Simulation summary

| crystal | symmetry | functional | remark | result |
|---|---|---|---|---|
| Cu3PS4 | I-42m | DFT (r2SCAN) | signs depend on the cell's orientation | electrons' part of the Pockels coefficient (r41) 1.09 pm/V; electrons' part of the Pockels coefficient (r63) 1.12 pm/V |
| rubidium tetraperoxoniobate | I-42m | DFT (r2SCAN) | signs depend on the cell's orientation | electrons' part of the Pockels coefficient (r63) 0.45 pm/V; electrons' part of the Pockels coefficient (r41) 0.45 pm/V |
| GaAlN2 | P3m1 | DFT (r2SCAN) | signs depend on the cell's orientation | electrons' part of the Pockels coefficient (r33) 0.07 pm/V; electrons' part of the Pockels coefficient (r13) 0.11 pm/V; electrons' part of the Pockels coefficient (r51) 0.11 pm/V; electrons' part of the Pockels coefficient (r22) -0.26 pm/V |
| strontium zincate | P3<sub>1</sub>21 | DFT (r2SCAN) | signs depend on the cell's orientation | electrons' part of the Pockels coefficient (r11) -0.94 pm/V; electrons' part of the Pockels coefficient (r41) 0.00 pm/V |
| Ge1 Hf3 O8 | I-42m | DFT (r2SCAN) | signs depend on the cell's orientation | electrons' part of the Pockels coefficient (r41) -0.51 pm/V; electrons' part of the Pockels coefficient (r63) -0.47 pm/V |
| Rb2HgSnTe4 | I-42m | r2SCAN and r2SCAN+rVV10 | signs depend on the cell's orientation | electrons' part of the Pockels coefficient (r41) 5.57 pm/V; electrons' part of the Pockels coefficient (r63) 8.40 pm/V |
| BaSrSiO4 | P212121 | DFT (r2SCAN) | signs depend on the cell's orientation | electrons' part of the Pockels coefficient (r63) 0.10 pm/V; electrons' part of the Pockels coefficient (r52) 0.10 pm/V; electrons' part of the Pockels coefficient (r41) 0.10 pm/V |
| N4 W1 Zn3 | Pmn2<sub>1</sub> | DFT (r2SCAN) | signs depend on the cell's orientation | electrons' part of the Pockels coefficient (r33) 1.65 pm/V; electrons' part of the Pockels coefficient (r51) -1.09 pm/V; electrons' part of the Pockels coefficient (r13) -1.15 pm/V; electrons' part of the Pockels coefficient (r23) -1.21 pm/V; electrons' part of the Pockels coefficient (r42) -1.12 pm/V |